Computed values

formula	symmetry	case	theory	remark	result
intermetallic ZrIrSn	P-62m	r2SCAN structure	LAK	-	Sharvin conductance per unit area through the (0001) plane 0.359 ×10¹⁵ S/m²; Sharvin conductance per unit area through the (10-10) plane 0.0394 ×10¹⁵ S/m²; Sharvin conductance per unit area through the (11-20) plane 0.0396 ×10¹⁵ S/m²; Sharvin conductance per unit area through the (10-11) plane 0.310 ×10¹⁵ S/m²
amorphous InGaZnO4 network	-	reaction In-O + H2O → In-OH + H-O of one molecule with one In-O bond, mean over 3 typical bonds	rev-vdW-DF2 on r²SCAN+rVV10 geometries	the same calculation in r2SCAN+rVV10 missed its lab check on reaction energies; a learned potential made the glass; the search is unsure in glasses with a metal; at some sites the attacked bond doesn't fully break; at some sites the search may have missed a lower form	energy of reaction from the separated gas molecule and glass, negative when energetically favored 0.97 eV